## initially clean Al(111) with 14.5 Cl atoms added per nm², recoil ejection of Al2Cl6 from the surface, 0.83 nm² cell, 0 K, initial velocity along the outward normal given to the whole Al₂Cl₆ unit, which is anchored by 1 Al-Cl bond and whose Al sits 1.21 Å below the top atom
DFT-r2SCAN results
bond length d_Al–Cl to the substrate before the impulse: 2.21 Å
pre-kick mean Al-Cl bond length in the group: 2.15 Å
net Bader (AIM) charge on the group in the pre-recoil state: -0.07 e
pre-recoil Bader charge QB of the Al that receives the kick: 2.37 e
mean partial charge from Bader analysis on the chlorine attached to it before momentum transfer: -0.87 e